Computed values

Within HSE06 on r²SCAN geometries, a Zn atom (bonded to 4 O; 3.93 Å from the defect) at an O vacancy holding two H (charge +2; as one H on metal and a hydroxyl; the missing O was bonded to 2 In and 1 Ga; nearest metals Ga at 1.8 Å, In at 2.4 Å, Zn at 2.9 Å, In at 3.0 Å and In at 3.7 Å) in amorphous InGaZnO4 (cooled at 270 K/ps) (remark: such values missed their lab check; a learned potential made the glass) is found to have a quadrupole coupling C_Q of ⁶⁷Zn of 19.9 MHz.